Computed values

compound & symmetry & case & functional & remark & result \\
\hline
TaCo2Cu & P4/mmm & - & HSE06 & doubtful: the average over energy may be far from the value at the Fermi level itself, and can even change the other way & near-Fermi-level density of states (DOS, window half-width ≈ 0.4 eV) 0.143 states/eV per atom \\
Cs₆Tl₃Ti₃Br₁₆Cl₂ & Cm, no. 8 & close dopant pair & r2SCAN & doubtful: the cells may be in different spin or electronic states, so their differences needn't come from the stated change & pair binding energy (negative = bound) 0.095 eV \\
TlSe-type InGaSe2 & I4/mcm & (100) surface, 4.1 Å film & HSE06 & doubtful: it includes the strain energy of another functional's geometry & surface formation energy 0.24 J/m² \\
Sr₂TiTaO₆ & Fm-3m, no. 225 & - & r2SCAN & - & near-Fermi-level density of states (DOS, window half-width ≈ 0.4 eV) 0.208 states/eV per atom \\
Mo2VReTe8 & Imm2 & neutral Te vacancy (site 4 of 4), 24-atom cell & r2SCAN+rVV10 & doubtful: the cell, or its vacuum, may be too small for this result & average displacement of first-nearest-neighbor atoms away from the defect site 0.502 Å; largest displacement of a host atom 1.656 Å \\
Nb₅Si₃ (pentaniobium trisilicide) & Fmmm, no. 69 & titanium atom occupying a silicon lattice site (Ti_Si) (10-fold site), 1 in every 12 substituted & PBEsol & - & energy of substitution 2.96 eV \\
MgZrGa₂ & P4/mmm, no. 123 & neutral missing gallium atom (V_Ga), simulation box of 32 atoms & MS0 & - & near-Fermi-level density of states (DOS, window half-width ≈ 0.4 eV) 0.328 states/eV per atom \\
L12 TiPt3 & Pm-3m & In substituting for Pt, 16.7% In & OFR2 & doubtful: the average over energy may be far from the value at the Fermi level itself, and can even change the other way & near-Fermi-level density of states (DOS, window half-width ≈ 0.4 eV) 0.989 states/eV per atom \\
LaIrPtGa2 & Cmme & Co substituting for Pt, 1 in 6 & r2SCAN & - & near-Fermi-level density of states (DOS, window half-width ≈ 0.4 eV) 0.507 states/eV per atom \\
BaMgIn₂Ga₂ & P-3m1, no. 164 & - & LDA & doubtful: it includes the strain energy of another functional's geometry & ΔE_mix vs. P6/mmm BaMgGa₄ and P6/mmm BaMgIn₄ 23.17 meV per atom \\
Hg₃STe₂ & C2, no. 5 & - & r2SCAN & - & formation enthalpy -0.18 eV per atom \\
NiTa2F12 & P-1 & sheet, 1 layer & r2SCAN & - & highest spin magnetic moment among all atomic sites 1.776 μ_B \\